rhombohedral SnScO2 [R-3m, no. 166]; r2SCAN; bulk modulus B_0: 128 GPa
tetragonal Mo2VO6 [P4_2/mnm, no. 136]; r2SCAN; bulk modulus B_0: 264 GPa